First-principles data

With LC-ωPBE-D3(BJ)/SMD//B3LYP-D4, we obtain for the aqueous cleavage of the Si-O bond of Si(OH)3-OAl(OH)3⁻ (a cluster model of a silicate of Al) by OH⁻ (3 further explicit waters, etchant at 1 mol/L, associative path) (remark: this method missed its lab check; the change with temperature is unreliable; continuum solvation is poor at so high a charge; the metal has fewer neighbors than in many solids, so may react far more easily than its film; the metal may hold too few waters; forms with a further bridge, which can be much lower, were left out) a log10 of the pseudo-first-order Eyring rate constant per bond in s⁻¹ at 80 °C and 1 mol/L etchant of -1.1.